DFT results

interstitial C near the interface of SiO2 on the polar faces of 4H-SiC, 3.3 Å into the amorphous SiO2 from interface 1, the Si face, (0001), of 4H-SiC against SiO2, bonded to 1 O + 1 Si at charge +2, bonded to 1 O + 2 Si at charge -2
functional: HSE06
remark: one site in one model; includes a wider rearrangement of the stack; this method missed its lab check
transition level above valence band of 4H-SiC (+2/+1): 0.30 eV
transition level below conduction band of 4H-SiC (+2/+1): 2.84 eV
transition level above valence band of amorphous SiO2 (+2/+1): 2.60 eV
transition level below conduction band of amorphous SiO2 (+2/+1): 4.87 eV
transition level above valence band of 4H-SiC (+1/0): 0.53 eV
transition level below conduction band of 4H-SiC (+1/0): 2.61 eV